Compound & Space group & System & Method & Remark & Result \\
\hline
Ni$_2$Co$_6$Fe (001) & Immm, orthorhombic & 10.5 Å thin film & GGA-PBEsol & - & net magnetic moment μ 1.5 μB/atom \\
Pd$_3$Ti$_3$Ge$_2$Si & P$\bar{6}$2m, hexagonal & - & r²SCAN-L & - & E$_{form}$ -0.7 eV/atom \\
Ag$_5$Au (110) & P4/mmm, tetragonal & 6.1 Å thin film & TM & - & E$_{vac}$ − E$_F$ 4.4 eV \\
LaAuO & R-3m & (11-20) surface, 6.1 Å film & HSE & - & E$_{vac}$ − E$_{CBM}$ 2.4 eV \\
AuCuAgI$_4$ & C2, monoclinic & - & AM05 & doubtful: it includes the strain energy of another functional's geometry & ΔE$_{mix}$ vs. I$\bar{4}$ AgCu$_2$I$_4$ and I$\bar{4}$ AgAu$_2$I$_4$ 0.069 meV atom⁻¹ \\
Al$_2$InAs$_2$Sb (100) & I$\bar{4}$m2, tetragonal & 6.3 Å thin film & HSE03 & - & ionisation energy 5.2 eV \\
CrRb$_2$Cl$_4$ (100) & I4/mmm, tetragonal & 12.4 Å thin film & HSE12s & - & net magnetic moment μ 0.6 μB/atom \\
Ir$_3$MoTi$_4$ (100) & I4/mmm, tetragonal & 6.6 Å thin film & GGA-PBEsol & - & E$_{vac}$ − E$_F$ 4.6 eV \\
NiCo$_3$Ti$_2$Si$_4$ & C222, orthorhombic & - & vdW-DF3-opt2 & - & average DOS within approximately ±0.4 eV of the Fermi level 0.675 states/eV per atom \\
Mg4Pt2PdAg & R-3m & - & GGA-PBEsol & without LO-TO splitting & ω$_{max}$(Γ) 298 cm⁻¹ \\
LaPtBN & P4/nmm & (100) surface, 7.6 Å film & r²SCAN+SOC & - & E$_{vac}$ − E$_F$ 3.0 eV \\
Mg2AuIn & P4/mmm & - & r²SCAN & - & cell parameter a 3.275 Å; unit-cell edge length c 7.514 Å \\